With PBE0-D3(BJ)//ωB97X-D3(BJ), we obtain for the electron-impact fragmentation of GeH₃Br gas into the cation GeH₃⁺ and the atomic anion Br⁻ (remark: not checked against measurements) a thermodynamic energy threshold E_thr at 0 K of 8.25 eV.
Calculations on the Cu_Mo defect in molybdenum mononitride (MoN) (Pnma, #62) (rich limits set by the pure elements or spontaneous vacancies, ignoring other compounds) with PBEsol on r2SCAN geometries (remark: not checked against measurements; the perfect host can distort, which makes this less sure) yield a Cu impurity formation energy in the Mo-rich limit, referenced to bulk Cu of 2.08 eV and a Cu impurity formation energy in the N-rich limit, referenced to bulk Cu of 1.01 eV.
Calculations on NiSi (MnP-type), (011) twin boundary, S on Ni site (one solute atom per 0.66 nm²) with RPBE (remark: not checked against measurements) yield a change in Griffith work of interfacial separation per solute atom (Rice-Wang, negative if embrittling), solute at the energetically preferred site on either fracture surface of -3.34 eV.
With PBE0-D3(BJ)//ωB97X-D3(BJ), we obtain for the unimolecular gas-phase decomposition of Se(SiH₃)Cl to SeCl + SiH₃ (remark: not checked against measurements) a dissociation energy at 0 K of 2.93 eV.
Calculations on (1-ethyl-1,4-cyclohexadiene)(ethylbenzene)ruthenium adsorbed on a full inhibitor layer of acetylacetone (enol) (bound by Hacac + NH2* → C5H7O2* + NH3; 3.4 per nm²) on non-crystalline Si₃N₄ with 4.3 surface NH₂ and 4.3 surface NH per square nanometer (1.16 nm² cell) with transition-state theory on rev-vdW-DF2//r2SCAN+rVV10 (remark: not checked against measurements; crowded by its periodic images; one patch of a glass that a learned potential made; the slab has a lower form; with estimated vibrations) yield an Ea(molecular desorption, 250 °C) in the Arrhenius rate law of 0.72 eV, a 150 °C rate constant for desorption as the intact molecule, as log10(k/s⁻¹) of 10.5 and a 250 °C rate constant for desorption as the intact molecule, as log10(k/s⁻¹) of 12.2.
Calculations on the dissociation of adsorbed AlI into adsorbed Al and I on Cu(111) with rev-vdW-DF2 (remark: an earlier saddle may be higher) yield an aluminum-iodine distance in the activated complex (bond being broken) of 3.56 Å, an abs(ν_imag) at the TS, rigid slab of 12 cm⁻¹, a Q_ads^TS (Bader, net) of 0.48 e and a change in forward activation energy on including zero-point energy of -0.02 eV.
Calculations on butanoic acid adsorbed on OH-terminated amorphous SiO₂ (4.1 OH nm⁻²) (1.45 nm² cell, gas at 10 Pa) with transition-state theory on optB88-vdW//r2SCAN+rVV10 (remark: not checked against measurements; one patch of a glass that a learned potential made; the slab has a lower form) yield a base-10 logarithm of the equilibrium fractional coverage of the intact adsorbate at 250 °C, without reactions of -0.9.
With HSE06 on r2SCAN geometries, we obtain for an O atom (bonded to 3 In and 1 Zn; 3.07 Å from the defect) at interstitial H (charge -1; as H on metal; nearest metals In at 1.7 Å, In at 1.9 Å, In at 2.7 Å, In at 2.8 Å and In at 3.4 Å) in amorphous InZnO_x (In/Zn = 1/1) (remark: such values missed their lab check; a learned potential made the glass; usually not the lowest form at this charge; the sign means little, as η is near 1) an oxygen-17 quadrupolar coupling C_Q of -3.20 MHz.
With r2SCAN+rVV10, we obtain for Cr on In's site in zinc-blende InAs (F-43m) an unpaired electron number in the q = +1 state of 2, an unpaired electron number in the q = 0 state of 3, a m_loc(Cr), q = +1, PAW-sphere projection of 2.69 Bohr magnetons and a m_loc(Cr), q = 0, PAW-sphere projection of 2.98 Bohr magnetons.
Calculations on the sublimation Zn2(C6H19N4Si)2(Et)2(s) → Zn2(C6H19N4Si)2(Et)2(g) (C6H19N4Si has SMILES CN(C)[Si]([NH-])(N(C)C)N(C)C) (molecular crystal, space group P21/c, 2 formula units per primitive cell) with rev-vdW-DF2 (remark: this method missed its lab check on differences between like compounds; this functional's sublimation energies depend on the pseudopotentials) yield a magnitude of the static lattice energy (vibrations neglected) of 162.3 kJ/mol, a molar enthalpy of sublimation at T = 298 K, taken as the electronic sublimation energy minus 2RT of 157.3 kJ/mol, a negative of the intermolecular lattice energy of 167.4 kJ/mol and a ΔE_intra (crystal conformation → relaxed gas-phase conformation) of -5.1 kJ/mol.
With rev-vdW-DF2, we obtain for BN adsorbed on Si-terminated tetragonal WSi2(112) (remark: the surface itself rearranges) a net atoms-in-molecules (AIM) charge of the adsorbate of -1.70 e, an adsorbate-induced work function change, one adsorbate per 1.24 nm² of 0.00 eV and a largest harmonic frequency of the adsorbed species of 1310 cm⁻¹.
With HISS, we obtain for a single F-for-O substitution in a low-density model of amorphous InGaZnO₄ at 5.24 g/cm³ (at an O site originally bonded to Ga at 1.91 Å, Zn at 1.95 Å, In at 2.17 Å, Fermi level at the conduction band minimum, against ½F2 and ½O2) (remark: a learned potential made the glass; not checked against measurements; one site in one model) an E_f (q = +1) of -0.15 eV and an E_f (q = -1) of -0.52 eV.
Calculations on a Zn atom (bonded to 4 O; to 3 O without the defect; 2.99 Å from the defect) at an O vacancy holding one H (charge +1; as H on metal; the missing O was bonded to 2 In, 1 Ga and 1 Zn; nearest metals In at 2.1 Å, In at 2.3 Å, Ga at 2.3 Å, Zn at 3.0 Å and Zn at 3.4 Å) in non-crystalline In–Ga–Zn oxide with [In]:[Ga]:[Zn] = 2:1:3 with r²SCAN (remark: such values missed their lab check; a learned potential made the glass) yield a C_Q(⁶⁷Zn) of -28.8 MHz and an electric field gradient asymmetry parameter of 0.74.
Calculations on the aqueous conversion of [Ag(HSO4)(H2O)3] (roughly tetrahedral, singlet, ligand bound by 1 sulfuryl O, protonated at sulfuryl O) to [Ag(HSO4)(H2O)2] (T-shaped, singlet, ligand bound by 1 sulfuryl O, protonated at sulfuryl O) (balanced by liquid water; ligand, in any protonation state: sulfate) with LC-ωPBE-D3(BJ)/SMD//B3LYP-D4 with no outer waters (remark: not checked against measurements) yield a change in standard Gibbs free energy at 25 °C of -2.2 kJ/mol.
Calculations on the gas-phase ligand-exchange reaction IrCl₃ + Al(CH₃)₃ → Ir(CH₃)Cl₂ + Al(CH₃)₂Cl with PW6B95-D3(BJ)//ωB97X-D3(BJ) (remark: not checked against measurements; strong spin-orbit coupling is left out) yield a molar reaction enthalpy ΔrH at T = 298 K of -161.2 kJ/mol.
Calculations on a Si dangling bond (backed by three Si, a model of the Pb1 centre) near the interface of Si₄O₅N₂/Si(001) interface (1.1 Å into the Si from interface 2) with HISS (remark: one site in one model; the same calculation in HSE06 failed its lab check) yield a defect level (+1/0) above EV of silicon of 0.22 eV.